Computed values

## 4H-SiC, Ge_C, 4H polytype, hexagonal carbon site, q = +2, 2 unpaired spins, without phonon-carrier scattering, orientation-averaged
r2SCAN + T-matrix and Boltzmann transport results
remark: this method missed its lab check on dopants that give free carriers; the defect's scattering is probably a little low; leaves out scattering by the defect's spin or reorientation; rough, as it's largely extrapolated to long waves; rough, as its electronic state depends on the k-points; the force constants are rough; sensitive to a small gap between the defect's levels
lattice thermal conductivity at 300 K (1e21 defects/cm³): 45.7 W/(m K)